## Ru(10-10) (clean surface), reaction Ru(EtCp)2 → C14H17Ru* + H* (by C-H scission; Ru(EtCp)2 = bis(ethylcyclopentadienyl)ruthenium) at a full inhibitor layer of aniline (bound by aniline → C6H6N* + ½ H2; 3.3 per nm²), 0.92 nm² periodic slab model
rev-vdW-DF2//r2SCAN+rVV10 results
remark: not checked against measurements; its electronic state is in doubt; r2SCAN+rVV10's magnetism here may be an artefact; the inhibitors move aside, over an unknown barrier
transition-state energy relative to the separated reactants: 1.34 eV
inhibitor-induced shift in transition-state energy (inhibited minus uninhibited surface, each at its best site): 4.61 eV
reaction energy to the adsorbed products, relative to the separated reactants: 0.99 eV

## bare TiN(100) slab, reaction Mo(CO)6 → Mo(CO)5* + CO* at a full inhibitor layer of butanethiol (bound by BuSH → C4H9S* + ½ H2; 5.6 per nm²), at a gas pressure of 10 Pa, in a 1.78 nm² simulation cell
transition-state theory on rev-vdW-DF2//r2SCAN+rVV10 results
remark: not checked against measurements; from a constrained structure, not a true saddle; its electronic state is in doubt; the reference layer relaxed to a lower form; with estimated vibrations
log10 of the forward rate constant from the adsorbed state (s⁻¹) at 250 °C: -40.8

## bare Mo(110), reaction [C6H17N2Si]* + Ru(tmm)(CO)3 → [C6H17N2Si]Ru(tmm)(CO)2* + CO (Ru(tmm)(CO)3 = tricarbonyl(trimethylenemethane)ruthenium) at a full inhibitor layer of bis(dimethylamino)dimethylsilane (bound by SiMe2(NMe2)2 → SiC6H17N2* + ½ H2; 2.0 per nm²), 1.54 nm² cell, gas at 10 Pa
transition-state theory on optB88-vdW//r2SCAN+rVV10 results
remark: not checked against measurements; an upper limit; from a constrained structure, not a true saddle; the final products' energy is unknown; the true top may be higher; with estimated vibrations
log10 of the site-normalized net reaction rate in s⁻¹ at 150 °C, with competing channels neglected: -17.2
log10 of the site-normalized net reaction rate in s⁻¹ at 250 °C, with competing channels neglected: -14.5
log10 of the site-normalized net reaction rate in s⁻¹ at 350 °C, with competing channels neglected: -12.6

## amorphous MoO3, OH coverage 4.1 nm⁻² (native MoOx model), tricarbonyl(trimethylenemethane)ruthenium adsorbed on a full inhibitor layer of butylphosphonic acid (bound by BuPO3H2 + OH* → PC4H10O3* + H2O; 3.4 per nm²), at a gas pressure of 10 Pa, in a 1.46 nm² simulation cell
transition-state theory on HSE06-D3(BJ)//r2SCAN+rVV10 results
remark: not checked against measurements; one patch of a glass that a learned potential made; with estimated vibrations
log10 of the equilibrium fractional coverage of the molecular (non-dissociated) precursor state at 250 °C, ignoring its reactions: -9.5